Simulation summary

Calculations on an O atom (bonded to 2 Ga and 1 Zn; 3.84 Å from the defect) at an O vacancy (charge 0; the missing O was bonded to 1 In, 1 Ga and 1 Zn; nearest metals In at 1.7 Å, Ga at 1.7 Å, Zn at 2.4 Å, Ga at 3.0 Å and Zn at 3.7 Å) in amorphous InGaZnO4 of low density (4.75 g/cm³) with DFT (r2SCAN) (remark: such values missed their lab check; a learned potential made the glass) yield a ¹⁷O NMR quadrupolar coupling parameter C_Q of 4.81 MHz and a quadrupole asymmetry parameter η of 0.26.